Simulation summary

Calculations on tetragonal RuO2 in #136 with AM05 yield a calculated bandgap of 0.00 eV. As measured, it has a band gap of 0 eV (rutile, metallic, no gap).

With HSE, we obtain for orthorhombic Lu9ZnGa2 in #65 (on the lattice of Y9ZnGa2) a calculated bandgap of 0.00 eV.

Calculations on tetragonal C4H12Br2CuN20 in #104 with rVV10 (remark: doubtful: two programs disagree under rVV10) yield a calculated bandgap of 0.54 eV.

With r²SCAN, we obtain for Sr2LaWO6 in C2/m (+0.5% biaxial strain in the (001) plane) a calculated bandgap of 0.00 eV.